Compound & Case & Theory & Remark & Quadrupole coupling C_Q of ¹⁷O [MHz] \\
\hline
a-InGaZnO4 (low density, 5.53 g/cc) & O atom (bonded to 2 Ga and 2 Zn; 2.82 Å from the defect) at interstitial H (charge -1; as a hydroxyl; nearest metals Ga at 2.4 Å, Ga at 2.5 Å, Zn at 2.5 Å, Zn at 2.7 Å and In at 2.9 Å) & HSE06 on r2SCAN geometries & such values missed their lab check; a learned potential made the glass; metals trap two of the electrons, and in HSE06 such forms are almost never as stable as charge +1; includes a lasting rearrangement of the glass; the sign means little, as η is near 1 & -2.40 \\